First-principles data

| Crystal | Space group | Case | Method | Remark | Result |
|---|---|---|---|---|---|
| ferroelectric TaLiO$_3$ | R3c, #161 | Pb on the Li site (PbLi) | HSE | this charge state isn't settled | nearest-neighbour Pb–O distance, charge state +3 2.08 Å; off-centre displacement of the Pb atom at charge +3 0.07 Å; nearest-neighbour Pb–O distance, charge state +1 2.30 Å; off-centre displacement of the Pb atom at charge +1 0.42 Å |
| wurtzite BeO | P6$_3$mc, #186 | Pb on the Be site (PbBe) | DD-RSH-CAM | - | nearest-neighbour Pb–O distance, charge state -1 2.19 Å; off-centre displacement of the Pb atom at charge -1 0.19 Å; nearest-neighbour Pb–O distance, charge state -2 2.21 Å; off-centre displacement of the Pb atom at charge -2 0.25 Å; nearest-neighbour Pb–O distance, charge state -4 2.19 Å; off-centre displacement of the Pb atom at charge -4 0.29 Å |